Simulation summary

compound; system; functional; C–C distance at the transition state (breaking bond) [Å]; imaginary frequency of the transition state (magnitude, rigid slab) [cm⁻¹]; transition-state net Bader charge of the adsorbate [e]; zero-point energy correction to the forward activation energy [eV]
the reaction CH2CH* → CH2* + CH* on Ru(10-11); -; rev-vdW-DF2; 1.92; 421; -0.65; -0.06
reaction hfac* → CHC(CF3)O* + CF3CO* on Ir(211); hfac: hexafluoroacetylacetonate; rev-vdW-DF2; 2.08; 203; -0.88; -0.05
the reaction CCCCC* → CCCC* + C* on Rh(211); -; rev-vdW-DF2; 1.98; 569; -1.27; -0.08